Within mTASK, Sb substituting for S in TaPt2SSe5 (P3m1) (1 in 4) is found to have a density of states within about 0.4 eV of the Fermi energy of 0.248 states/eV per atom. A neutral Ba antisite on the Y site in BaYZn₂Ge₂ (P6₃/mmc) (supercell size: 36 atoms, reference: pure elements) was studied in HSE (remark: doubtful: it includes the strain energy of another functional's geometry), where its ΔEf equals 1.36 eV.